Calculated properties

1. near-interface oxygen vacancy in a-SiO2/a-InGaZnO4, 3.1 Å into the amorphous InGaZnO4 from interface 2, total charge +1, reaction: H in the O vacancy → the vacancy + H on a nearby anion: HISS + transition-state theory with a kT/h prefactor (remark: one path at one site in one model; the products have a lower arrangement; not checked against measurements) log10(k_rev/s⁻¹) with zero-point energy correction at 125 °C 6.4, log10(k_rev/s⁻¹) with zero-point energy correction at 400 °C 9.3
2. O vacancy defect near the interface of an amorphous Al2O3 film with a β-Ga2O3(-201) substrate, 1.4 Å into the amorphous Al2O3 from interface 1, total charge +1, reaction: H in the O vacancy → the vacancy + H on a nearby anion: HSE06 + transition-state theory with a kT/h prefactor (remark: one path at one site in one model; the products have a lower arrangement; not checked against measurements) log10(k_rev/s⁻¹) with zero-point energy correction at 125 °C 3.2, log10(k_rev/s⁻¹) with zero-point energy correction at 400 °C 7.4
3. near-interface oxygen vacancy in a-Al2O3/a-InGaZn4O7, 2.2 Å into the amorphous InGaZn4O7 from interface 1, total charge +2, reaction: H in the O vacancy + H on a nearby anion → the vacancy + H2: r²SCAN + transition-state theory with a kT/h prefactor (remark: one path at one site in one model; not checked against measurements) log10(k_rev/s⁻¹) with zero-point energy correction at 125 °C 9.9, log10(k_rev/s⁻¹) with zero-point energy correction at 400 °C 11.4
4. silicon dangling bond with two Si neighbors and one O neighbor, near the interface of a HfO2/SiO2 bilayer on Si(001), 0.6 Å into the Si from interface 1, the upper (001) face of Si against SiO2, total charge 0, reaction: Si• + HF → Si-F + H: LC-ωPBE + transition-state theory with a kT/h prefactor (remark: one path at one site in one model; the released atom ends up bonded, not free; not checked against measurements) log10(k_rev/s⁻¹) with zero-point energy correction at 125 °C -10.7, log10(k_rev/s⁻¹) with zero-point energy correction at 400 °C -0.8
5. near-interface oxygen vacancy in a-Al2O3/a-In3GaZn2O8, 1.4 Å into the amorphous Al2O3 from interface 2, total charge +2, reaction: H in the O vacancy + H on a nearby anion → the vacancy + H2: r²SCAN + transition-state theory with a kT/h prefactor (remark: one path at one site in one model; the products have a lower arrangement; not checked against measurements) log10(k_rev/s⁻¹) with zero-point energy correction at 125 °C 7.1, log10(k_rev/s⁻¹) with zero-point energy correction at 400 °C 9.7
6. SiO2 on Si0.75Ge0.25(001) coherently strained to Si, Si dangling bond (backed by two Si and one Ge, a centre of the Pb family) near the interface, 0.9 Å into the Si0.75Ge0.25 from interface 1, total charge +1, reaction: Si-H + H on an anion → bare Si + H2: HSE06 + transition-state theory with a kT/h prefactor (remark: one path at one site in one model; an end point may not be fully relaxed; this method missed its lab check) log10(k_rev/s⁻¹) with zero-point energy correction at 125 °C 10.9, log10(k_rev/s⁻¹) with zero-point energy correction at 400 °C 12.0
7. ordinary bond between two Si atoms near the SiO2/Si(001) boundary in model 3, 1.6 Å into the Si from interface 1, total charge +1, reaction: Si-H-Si → Si-Si + H on a nearby anion: r²SCAN + transition-state theory with a kT/h prefactor (remark: one path at one site in one model; the products have a lower arrangement; not checked against measurements) log10(k_rev/s⁻¹) with zero-point energy correction at 125 °C 6.0, log10(k_rev/s⁻¹) with zero-point energy correction at 400 °C 9.1
8. near-interface oxygen vacancy in a-HfO2/a-InGaZn4O7, 0.8 Å into the amorphous HfO2 from interface 2, total charge 0, reaction: the O vacancy + H2 → 2 H on its cations: HSE06 + transition-state theory with a kT/h prefactor (remark: one path at one site in one model; may include a change elsewhere in the stack; not checked against measurements) log10(k_rev/s⁻¹) with zero-point energy correction at 125 °C -0.8, log10(k_rev/s⁻¹) with zero-point energy correction at 400 °C 5.0
9. O vacancy near the interface between amorphous Al2O3 and bixbyite In2O3(001), Al2O3 on top, 0.0 Å into the bixbyite In2O3 from interface 1, total charge +1, reaction: H in the O vacancy → the vacancy + H on a nearby anion: HISS + transition-state theory with a kT/h prefactor (remark: one path at one site in one model; the products have a lower arrangement; not checked against measurements) log10(k_rev/s⁻¹) with zero-point energy correction at 125 °C -1.7, log10(k_rev/s⁻¹) with zero-point energy correction at 400 °C 4.5
10. an O vacancy near the interface of monoclinic HfO2(001) on amorphous SiO2, 2.2 Å into the amorphous SiO2 from interface 1, total charge +1, reaction: among the atoms of Si-H-Si, a step that breaks Hf-O, Hf-O, Si-O, Si-O and Si-H and forms Si-Si and O-H: r²SCAN + transition-state theory with a kT/h prefactor (remark: one path at one site in one model; a more direct path may be much lower; may include a change elsewhere in the stack; the products have a lower arrangement; not checked against measurements) log10(k_rev/s⁻¹) with zero-point energy correction at 125 °C 0.3, log10(k_rev/s⁻¹) with zero-point energy correction at 400 °C 5.7
11. near-interface As dangling-bond trap with Al, Ga and In back bonds (one of each) for Al2O3 on As-terminated In0.5Ga0.5As(001), 1.0 Å into the In0.5Ga0.5As from interface 2, the lower As-terminated (001) face of In0.5Ga0.5As against Al2O3, total charge +1, reaction: As-H + H on an anion → bare As + H2: HISS + transition-state theory with a kT/h prefactor (remark: one path at one site in one model; the bonds that change differ from those named; an end point may not be fully relaxed; more than one step, with one saddle converged; a lower spin state wasn't relaxed; not checked against measurements) log10(k_rev/s⁻¹) with zero-point energy correction at 125 °C 4.2, log10(k_rev/s⁻¹) with zero-point energy correction at 400 °C 8.0
12. Si dangling bond bonded to three C atoms near the interface between nitrided SiO2 and the polar faces of 4H-SiC, 0.7 Å into the 4H-SiC from interface 1, the Si face, (0001), of 4H-SiC against nitrided SiO2, total charge 0, reaction: Si• + HF → Si-F + H: r²SCAN+rVV10 + transition-state theory with a kT/h prefactor (remark: one path at one site in one model; the products have a lower arrangement; not checked against measurements) log10(k_rev/s⁻¹) with zero-point energy correction at 125 °C -0.4, log10(k_rev/s⁻¹) with zero-point energy correction at 400 °C 5.3
13. near-interface oxygen vacancy in a-HfO2/a-In3GaZn2O8, 5.1 Å into the amorphous HfO2 from interface 1, total charge +2, reaction: H in the O vacancy + H on a nearby anion → the vacancy + H2: r²SCAN + transition-state theory with a kT/h prefactor (remark: one path at one site in one model; not checked against measurements) log10(k_rev/s⁻¹) with zero-point energy correction at 125 °C 6.9, log10(k_rev/s⁻¹) with zero-point energy correction at 400 °C 9.6
14. trivalent Si center back-bonded to two N atoms and one O atom near the Si(001)/Si4O5N2 interface, 4.1 Å into the amorphous Si4O5N2 from interface 1, total charge 0, reaction: Si-F + H2O → Si-OH + HF: r²SCAN + transition-state theory with a kT/h prefactor (remark: one path at one site in one model; an end point may not be fully relaxed; the path dips below its end; the products have a lower arrangement; not checked against measurements) log10(k_rev/s⁻¹) with zero-point energy correction at 125 °C 3.4, log10(k_rev/s⁻¹) with zero-point energy correction at 400 °C 7.5
15. a Si dangling bond (backed by three Si) near the interface of Al2O3 on Si(001), 0.9 Å into the Si from interface 1, the upper (001) face of Si against Al2O3, total charge 0, reaction: Si• + HF → Si-F + H: LC-ωPBE + transition-state theory with a kT/h prefactor (remark: one path at one site in one model; the released atom ends up bonded, not free; more than one step, with one saddle converged; not checked against measurements) log10(k_rev/s⁻¹) with zero-point energy correction at 125 °C 5.9, log10(k_rev/s⁻¹) with zero-point energy correction at 400 °C 9.0
16. V_O near the Al2O3/Ge(001) interface, 0.4 Å into the amorphous Al2O3 from interface 1, the upper (001) face of Ge against Al2O3, total charge +1, reaction: H in the O vacancy → the vacancy + H on a nearby anion: r²SCAN + transition-state theory with a kT/h prefactor (remark: one path at one site in one model; an end point may not be fully relaxed; may include a change elsewhere in the stack; the products have a lower arrangement; not checked against measurements) log10(k_rev/s⁻¹) with zero-point energy correction at 125 °C -3.1, log10(k_rev/s⁻¹) with zero-point energy correction at 400 °C 3.7
17. normal Si-Si bond near the interface between SiO2 and Si0.5Ge0.5(001) strained to the Si lattice constant, 1.6 Å into the Si0.5Ge0.5 from interface 1, total charge 0, reaction: Si-Si + HF → Si-F + H-Si: RPBE + transition-state theory with a kT/h prefactor (remark: one path at one site in one model; the products have a lower arrangement; not checked against measurements) log10(k_rev/s⁻¹) with zero-point energy correction at 125 °C -3.6, log10(k_rev/s⁻¹) with zero-point energy correction at 400 °C 3.4
18. a Si dangling bond (backed by one Ge, one O and one Si) near the interface of HfO2/SiO2 on Si0.75Ge0.25(001) strained to Si, 0.6 Å into the Si0.75Ge0.25 from interface 1, the upper (001) face of Si0.75Ge0.25 against SiO2, total charge +1, reaction: Si-H → bare Si + H in a nearby bond: r²SCAN + transition-state theory with a kT/h prefactor (remark: one path at one site in one model; the same calculation in HSE06 missed its lab check) log10(k_rev/s⁻¹) with zero-point energy correction at 125 °C 4.1, log10(k_rev/s⁻¹) with zero-point energy correction at 400 °C 7.9
19. N-Ga3 dangling bond near the polar GaN/Si3N4 interfaces, 0.9 Å into the GaN from interface 2, the N face, (000-1), of GaN against Si3N4, total charge 0, reaction: N• + H2 → N-H + H: HISS + transition-state theory with a kT/h prefactor (remark: one path at one site in one model; the released atom ends up bonded, not free; not checked against measurements) log10(k_rev/s⁻¹) with zero-point energy correction at 125 °C -0.5, log10(k_rev/s⁻¹) with zero-point energy correction at 400 °C 5.2
20. N dangling bond (backed by three Ga) near the interface of SiO2 on GaN(1-100), 0.8 Å into the GaN from interface 1, total charge 0, reaction: N• + H2 → N-H + H: HISS + transition-state theory with a kT/h prefactor (remark: one path at one site in one model; the products have a lower arrangement; not checked against measurements) log10(k_rev/s⁻¹) with zero-point energy correction at 125 °C 5.6, log10(k_rev/s⁻¹) with zero-point energy correction at 400 °C 8.8
21. an O vacancy near the interface of amorphous HfO2 on amorphous Al2O3, 0.9 Å into the amorphous HfO2 from interface 1, total charge +2, reaction: H in the O vacancy + H on a nearby anion → the vacancy + H2: HSE06 + transition-state theory with a kT/h prefactor (remark: one path at one site in one model; may include a change elsewhere in the stack; the products have a lower arrangement; not checked against measurements) log10(k_rev/s⁻¹) with zero-point energy correction at 125 °C 6.9, log10(k_rev/s⁻¹) with zero-point energy correction at 400 °C 9.6
22. N vacancy close to the Si3N4/Al0.25Ga0.75N interface for the two polar orientations of Al0.25Ga0.75N, 1.2 Å into the amorphous Si3N4 from interface 1, the metal face, (0001), of Al0.25Ga0.75N against Si3N4, total charge +2, reaction: H in the N vacancy → the vacancy + H on a nearby anion: HISS + transition-state theory with a kT/h prefactor (remark: one path at one site in one model; a higher saddle may be missing; more than one step, with one saddle converged; the products have a lower arrangement; not checked against measurements) log10(k_rev/s⁻¹) with zero-point energy correction at 125 °C -17.4, log10(k_rev/s⁻¹) with zero-point energy correction at 400 °C -4.8
23. near-interface oxygen vacancy in a-HfO2/a-InGaZnO4, 5.7 Å into the amorphous HfO2 from interface 1, total charge +2, reaction: H in the O vacancy + H on a nearby anion → the vacancy + H2: r²SCAN + transition-state theory with a kT/h prefactor (remark: one path at one site in one model; the products have a lower arrangement; not checked against measurements) log10(k_rev/s⁻¹) with zero-point energy correction at 125 °C 9.9, log10(k_rev/s⁻¹) with zero-point energy correction at 400 °C 11.3
24. single oxygen vacancy near the interface between (100)-oriented orthorhombic Hf0.5Zr0.5O2 and the amorphous SiO2 beneath it, 5.0 Å into the amorphous SiO2 from interface 1, total charge 0, reaction: Si-Si + a free H atom → Si• + H-Si, or a bridge of H: HISS + transition-state theory with a kT/h prefactor (remark: one path at one site in one model; may include a change elsewhere in the stack; not checked against measurements) log10(k_rev/s⁻¹) with zero-point energy correction at 125 °C -2.3, log10(k_rev/s⁻¹) with zero-point energy correction at 400 °C 4.2
25. Si2=N• dangling bond near the Si3N4/Si(001) interface, 4.4 Å into the amorphous Si3N4 from interface 1, total charge 0, reaction: N• + H2 → N-H + H: RPBE + transition-state theory with a kT/h prefactor (remark: one path at one site in one model; the products have a lower arrangement; not checked against measurements) log10(k_rev/s⁻¹) with zero-point energy correction at 125 °C 10.5, log10(k_rev/s⁻¹) with zero-point energy correction at 400 °C 11.7
26. an As dangling bond (backed by two Ga and one Al) near the interface of Al2O3 on As-terminated GaAs(001), 1.0 Å into the GaAs from interface 2, the lower As-terminated (001) face of GaAs against Al2O3, total charge +1, reaction: As-H + H on an anion → bare As + H2: HISS + transition-state theory with a kT/h prefactor (remark: one path at one site in one model; the bonds that change differ from those named; an end point may not be fully relaxed; more than one step, with one saddle converged; not checked against measurements) log10(k_rev/s⁻¹) with zero-point energy correction at 125 °C -15.2, log10(k_rev/s⁻¹) with zero-point energy correction at 400 °C -3.5
27. dangling bond on a silicon atom with two Si and one O nearest neighbors, in the vicinity of the HfO2/Si(001) interface, 0.6 Å into the Si from interface 2, the lower (001) face of Si against HfO2, total charge 0, reaction: Si• + NH3 → Si-NH2 + H: r²SCAN+rVV10 + transition-state theory with a kT/h prefactor (remark: one path at one site in one model; the bonds that change differ from those named; the released atom ends up bonded, not free; not checked against measurements) log10(k_rev/s⁻¹) with zero-point energy correction at 125 °C 6.9, log10(k_rev/s⁻¹) with zero-point energy correction at 400 °C 9.6
28. oxygen atom at a regular site near the amorphous Al2O3/amorphous InGa3Zn2O8 interface, 3.9 Å into the amorphous InGa3Zn2O8 from interface 2, total charge +1, reaction: O-H → H on another O, sought towards the channel's middle: HISS + transition-state theory with a kT/h prefactor (remark: one path at one site in one model; not checked against measurements) log10(k_rev/s⁻¹) with zero-point energy correction at 125 °C 1.4, log10(k_rev/s⁻¹) with zero-point energy correction at 400 °C 6.4